## amorphous oxide of In and Ga in the atomic ratio 2:1, O atom (bonded to 1 In and 2 Ga; 2.93 Å from the defect) at interstitial H (charge -1; as a hydroxyl; nearest metals In at 2.4 Å, In at 2.5 Å, In at 2.5 Å, In at 2.6 Å and Ga at 3.0 Å)
r2SCAN results
remark: not checked against measurements; a learned potential made the glass; metals trap two of the electrons, and in HSE06 such forms are almost never as stable as charge +1; includes a lasting rearrangement of the glass; without the cell's charged background, about 0.2 eV higher per unit of positive charge; with the core hole its sign may differ
ΔEB(O 1s, initial state) with respect to the pristine-film O average: 0.28 eV
initial-state O 1s core-level binding energy shift relative to the same atom in the defect-free structure: 0.17 eV

## P_Si–H complex near the Si(001)/Al₂O₃ interface, 3.2 Å inside the Si from interface 1, where its top (001) surface meets Al₂O₃
HSE06 results
remark: one site in one model; includes a wider rearrangement of the stack; the passivant doesn't stay bonded at the defect; not checked against measurements
binding energy referenced to interstitial hydrogen 7.9 Å inside the silicon (positive when bound, Fermi level at the silicon valence band edge): -0.23 eV
hydrogen binding energy relative to its interstitial position 7.9 Å into the silicon (Fermi energy at the centre of the Si band gap, positive if favourable): 0.72 eV
hydrogen binding energy relative to its interstitial position 7.9 Å into the silicon (Fermi energy at the conduction-band minimum of Si, positive if favourable): 1.15 eV

## Ir/Ir(111), single adatom at a B-type step with alternating Ir and Co edge atoms
transition-state theory on RPBE with PBEsol's prefactor results
remark: the same calculation in r2SCAN+rVV10 missed its lab check on barriers; the adatom is metastable, as it's lower once it enters or rearranges the surface; the added element's arrangement is assumed; the prefactor is assumed, and may be tenfold off
rate constant k(25 °C) per path for descent of the step by the exchange mechanism: 1.4e+08 s⁻¹
rate constant k(100 °C) per path for descent of the step by the exchange mechanism: 1e+09 s⁻¹
rate constant k(250 °C) per path for descent of the step by the exchange mechanism: 9.6e+09 s⁻¹
rate constant k(400 °C) per path for descent of the step by the exchange mechanism: 3.4e+10 s⁻¹

## gas-phase ligand-exchange reaction RhHF₅ + AlH₃ → RhH₂F₄ + AlH₂F
PBE0-D3(BJ)//ωB97X-D3(BJ) results
remark: not checked against measurements; a species has a lower, rearranged form; a species is a high-lying quartet, not what would really form
heat of reaction ΔH at 298 K: -247.1 kJ/mol

## amorphous oxide of In and Ga in the atomic ratio 3:1, O atom (bonded to 2 In and 1 Ga at 1.92 to 2.17 Å), quenched structure 5, no defects
r2SCAN with semicore states results
remark: such values missed their lab check; a learned potential made the glass
electric quadrupole coupling constant C_Q of the O-17 nucleus: 2.87 MHz

## (101)-oriented alpha-cristobalite SiO₂ with 4.9 Q3 Si-OH surface sites per nm², band of the Hf-O stretch of O bonded to Hf and Ti (mixed with the Hf-O stretch of OH bonded to Hf; one mode per cell) at the reacting site after the step Hf-O-H* + Ti(OMe)4 → Hf-O-Ti(OMe)3* + MeOH (earlier: HfCl4 binds at O-H and loses Cl as HCl, then H2O replaces the grafted group's Cl with OH, releasing HCl (three times)), 1.6 nm² supercell
PBEsol results
remark: such values missed their lab check in r2SCAN+rVV10; the product may have lower forms; less sure, as it couples to atoms that were held
harm. freq.: 478 cm^-1

## an extra Co atom in amorphous Na2Si2O5, mean over cells' lowest sites
r2SCAN+rVV10 on r2SCAN geometries results
remark: not checked against measurements; a learned potential made the glass; inside a band
(3+/2+) CTL above the VBM: -0.55 eV

## adsorbate-free RuAl(110), ordered monolayer of the carboxylic acid C7HF5O2 (R-COOH → RCOO* + ½ H2, R = pentafluorophenyl)
r2SCAN+rVV10 on rev-vdW-DF2 geometries results
remark: this kind of calculation missed its lab check; r2SCAN+rVV10's magnetism here may be an artefact
surface density that minimises the energy per adsorbed molecule (2.66, 3.19 and 3.99 compared): 3.99 molecules/nm²

## N dangling bond (backed by two Si) with added Cl near the interface of nitrided SiO2 on Si(001), in the amorphous SiO₂, 2.0 Å away from interface 2
HISS results
remark: one site in one model; shallow levels aren't counted; a lower structure may be missing
defect charge stable across the Si bandgap: 0.00 e

## one Mg_Si substitutional defect at 0.6 Å depth under the h-MoSi₂(10-11) surface with Si termination
rev-vdW-DF2 results
remark: this method missed its lab check on pure metals
substitution energy of Mg for Si relative to bulk Mg and bulk Si: -0.03 eV
energy of segregation from the corresponding site 4.5 Å deep to this site (negative if favorable): -1.29 eV

## amorphous Al₂O₃ network, one triplet O2 molecule, diffusion bottleneck in a single cell, its center 1.27 Å from the closest atom of the guest-free glass, closest contact d(O···O) = 2.14 Å
r2SCAN+rVV10 results
remark: a learned potential made the glass; bonds of the glass change; the search can miss sites where the gas takes an electron or reacts; for the intact gas, which may also react with the glass; the gas only turns or shifts at the saddle; the gas is partly an ion, which semilocal DFT favours; the barrier is only a lower bound for its path; a lower path may be missing
jump length across the barrier: 0.4 Å
Δr_max of the glass atoms (initial to final state of the jump): 1.2 Å
hopping barrier for that one jump from its shallower minimum, using coarser settings: 0.20 eV
ΔE‡ for that one hop from the deeper to the shallower site (coarser settings): 0.40 eV

## bare monoclinic HfO2(-111), surface O atom (bonded to 2 Hf, and to C of the adsorbate; level with the adsorbate-free surface's top heavy atom) beside intact adsorbed EtCOOH, coverage 0.76 per nm²
r2SCAN+rVV10 results
remark: at best metastable, as a reacted form is lower; a bond of the surface opens
O-Hf bond length (min): 2.14 Å
longest O-Hf bond distance: 2.19 Å
interatomic distance of the O-C bond (substrate to adsorbate): 1.42 Å

## bare rutile TiO2(110), ordered monolayer of the carboxylic acid C7HF5O2 (R-COOH → RCOO* + H*, R = pentafluorophenyl, H* on a surface anion), 3.49 molecules per nm², 2 per cell
r2SCAN+rVV10 on rev-vdW-DF2 geometries results
remark: this kind of calculation missed its lab check; sensitive to the slab's thickness; such changes were mostly too negative
work function change upon coating (vacuum level shift, no band bending): 0.05 eV

## SiH₂Cl/C54-TiSi₂(111) (Si termination, CH₃ precoverage 10.3 nm⁻²), 1.36 nm² surface supercell
rev-vdW-DF2 results
remark: the surface itself rearranges; the layer has a lower arrangement that the search missed; may include a further rebuilding of the surface
nearest-neighbor distance from adsorbate Si to surface Si: 2.35 Å
shortest Si–Ti bond length between adsorbate and surface: 2.69 Å
shortest H–Ti bond length between adsorbate and surface: 1.90 Å
longest Si–H bond in the adsorbed species: 1.57 Å
length of the Si–Cl bond in the adsorbed state: 2.12 Å

## V_O–2F complex near the interface of a-HfO₂ on a-InGaZnO₄, in the amorphous HfO₂, 5.7 Å away from interface 1
r2SCAN results
remark: one site in one model; shallow levels aren't counted; includes a wider rearrangement of the stack
stable defect charge at EF − EV = 0, with EV that of a-InGaZnO₄: 2 e
stable charge state at the CBM of amorphous InGaZnO₄: 0.00 e

## c-In₂O₃, Zn on the In site complexed with N on the O site, charge +2, spin 1, on the In site with 6 O at a mean 2.19 Å, about C1 symmetry, nucleus: In with 5 O at 2.09 to 2.19 Å, 3.4 Å from the atom with the most spin
PBEsol on HSE06 geometries results
remark: the isotropic part lacks core polarization
¹¹⁵In isotropic hyperfine constant: 11.9 MHz
axial hyperfine parameter b for indium-115 (with A∥ = a + 2b): 3.37 MHz